DFT results

r²SCAN+rVV10 predicts that one Kr atom in a-Si:H (10% H, H12Si108 cell) (most stable location in one simulation box, center-to-nearest-atom distance in undisturbed glass: 2.32 Å, shortest contact: Kr···H 2.53 Å) (remark: not checked against measurements; a learned potential made the glass) has a ΔE_sol (free gas → dissolved state, negative if exothermic) of 0.19 eV and a vibrational zero-point contribution to the solution energy E_sol of 0.01 eV.

optB86b-vdW on r²SCAN geometries predicts that Rh migration by the vacancy mechanism in RuSi (Pm-3m) (on Ru's site, paired with a vacancy of Ru) (remark: the same calculation in r2SCAN missed its lab check; an upper bound; sensitive to the numerical settings) has an activation energy of diffusion at a fixed vacancy concentration of 3.65 eV.